| compound | symmetry | system | functional | shear modulus [GPa] | Young's modulus [GPa] | experiment |
|---|---|---|---|---|---|---|
| cubic Lu2HgS4 | Fd-3m | - | DFT-r2SCAN | 25 | 67 | - |
| orthorhombic YCoGa2 | Cmcm | - | DFT-r2SCAN | 41.9 | 110 | - |
| cubic MgTi3N | Pm-3m | - | DFT-r2SCAN | 86 | 217 | - |
| orthorhombic TaBeB | Pnma | - | DFT-PBE | 176.9 | 423 | - |
| Hf2Ta2N3 | R-3m | no spin | DFT-r2SCAN | 133 | 346 | - |
| triclinic Mn3Al8O18 | P-1 | - | r2SCAN+U | 134 | 336 | - |
| Ti(HF2)F2 | C2/m | - | DFT-r2SCAN | 23 | 57 | - |
| SmSiO2N | P4/mmm | - | DFT-PBE | 166 | 403 | - |
| CsCl-type YMg | - | - | DFT-r2SCAN | 26 | 64 | shear modulus = 26.8 GPa (Voigt average from measured stiffnesses) |
| monoclinic AuUO4 | P2_1/c | - | DFT-r2SCAN | 32 | 87 | - |
| monoclinic BaFeS2 | C2/c | - | r2SCAN+rVV10 | 21.4 | 55.8 | - |
| orthorhombic Na2AgBi | Cmcm | - | r2SCAN+rVV10 | 15.3 | 38.3 | - |